Q: What does DFT (r2SCAN) give for the (111) surface of NiTa2O6 [P42/mnm]?
A: The surface energy is 1.35 J/m².

Q: What does r2SCAN+U give for rhombohedral CeNi(BO3)2 [R-3, rhombohedral]?
A: The bulk modulus is 151 GPa.

Q: What does r2SCAN+rVV10 give for tetragonal Ag2AlBSe4 [I-4, tetragonal]?
A: The formation energy is -0.41 eV per atom.

Q: What does DFT (r2SCAN) give for an isolated Cu solute atom in monoclinic Nb2V2C3 [C2/m, monoclinic]?
A: The heat of solution of Cu is 2.52 eV, the heat of solution of Cu at saturation is 2.52 eV, the change of volume by one atom of Cu is 0.8 Å³ and the excess of the heat at saturation over that from the element is 0.00 eV.

Q: What does hybrid DFT (HSE06) give for tetragonal MnGe2O6 [P42/mnm, tetragonal] (remark: the magnetic order is undecided)?
A: The net magnetic moment is 0.00 μB per atom.

Task: estimate the DFT (r2SCAN) result for the tetragonal HfNi4As2 (211) surface [P42/mnm, tetragonal].
Answer: adsorption energy of H by r2SCAN -0.85 eV, adsorption energy of S by r2SCAN -2.39 eV and adsorption energy of H less that of S by r2SCAN 1.54 eV

Q: What does DFT (r2SCAN) give for tetragonal Gd2MgIr2 [P4/mbm, tetragonal]?
A: The formation energy is -0.63 eV per atom.

Task: estimate the DFT (r2SCAN) result for trigonal LaHfSbO6 [P312, trigonal].
Answer: theoretical least direct gap 4.15 eV

Task: estimate the TASK result for lithium niobate-type MgGeO3.
Answer: theoretical excess of the least direct gap over the band gap in TASK 0.08 eV

Q: What does DFT (r2SCAN) give for the monoclinic Bi4MgO9 (11-1) surface [P2/c, monoclinic]?
A: The surface energy is 0.49 J/m².

Task: estimate the the study of a defect (r2SCAN, against HSE06's band edges, with one trapped carrier's self-interaction removed) result for interstitial Na in ZnMoO4 [P-1].
Answer: defect's formation energy in mid-gap, under the growth that favours it -0.39 eV and interstitial's formation energy in mid-gap, from its element -2.84 eV

Q: What does DFT (r2SCAN) give for hexagonal BaPd3Tl2 [P6mm, hexagonal]?
A: The volume is 22.8 Å³ per atom.

Q: What does hybrid DFT (HSE06) give for LaAsO4 [I41/a]?
A: The theoretical band gap is 6.28 eV.

Task: estimate the DFT (r2SCAN) result for tetragonal ZrAl2Ge [I4/mmm, tetragonal].
Answer: formation energy -0.47 eV per atom

Q: What does DFT (r2SCAN) give for the orthorhombic ScRhSi2 (101) surface [Pnma, orthorhombic]?
A: The work function is 4.46 eV.

Q: What does vdW-DF3-opt2 give for orthorhombic Ba4Cu [Cmce, orthorhombic]?
A: The formation energy is 0.00 eV per atom.

Task: estimate the r2SCANh result for tetragonal VBe16Ge15As32 [P-4, tetragonal].
Answer: formation energy -0.25 eV per atom

Q: What does DFT (r2SCAN) give for the monoclinic CaMgF4 (021) surface [C2/c, monoclinic]?
A: The ionization potential is 8.45 eV.

Task: estimate the r2SCAN+rVV10 result for monoclinic PrTaO4 [P21/c, monoclinic] (remark: 4f levels left out).
Answer: theoretical band gap 4.08 eV

Task: estimate the r2SCAN, against HSE06's band edges result for substitutional thallium on the magnesium site in pyrite-type MgF2.
Answer: defect's donor level, below the conduction-band bottom 4.52 eV, defect's acceptor level, above the valence-band top 5.29 eV, defect's deepest level, from the nearer band edge 4.52 eV, peak of the defect's emission 3.04 eV and defect's classical barrier to capture 1.25 eV

Task: estimate the DFT (r2SCAN) result for monoclinic La5Bi2O12 [C2/m, monoclinic].
Answer: density 6.84 g/cm³, energy above competing phases 83 meV/atom, cohesive energy 5.86 eV/atom and states at Fermi level 0.12 per eV per atom

Q: What does DFT (r2SCAN) give for the orthorhombic BaSrSb3 (101) surface [Pnna, orthorhombic] (remark: on (101), N next to Ba and Sr, H to Sb and Sr)?
A: The barrier to splitting adsorbed NH3 in r2SCAN is 1.27 eV, the barrier to splitting gaseous NH3 in r2SCAN is 0.44 eV and the transition-state energy for splitting NH3 in r2SCAN is 0.444 eV.

Q: What does RPBE give for the tetragonal Mn5In2Si (001) surface [I4/mmm, tetragonal]?
A: The adsorption energy of H by RPBE is -0.40 eV, the adsorption energy of N by RPBE is -1.65 eV and the adsorption energy of H less that of N by RPBE is 1.25 eV.

Task: estimate the DFT (r2SCAN) result for rhombohedral Nb7Pt [R-3m, rhombohedral].
Answer: density 9.99 g/cm³, energy above competing phases 29 meV/atom, cohesive energy 6.53 eV/atom and states at Fermi level 0.58 per eV per atom